Computed values

Si2 Ta2 Ti1 Zr1 (I4mm, tetragonal) / TM (remark: doubtful: it includes the strain energy of another functional's geometry) / energy of mixing from ZrTaSi and TiTaSi in the I4/mmm structure 15.86 meV/atom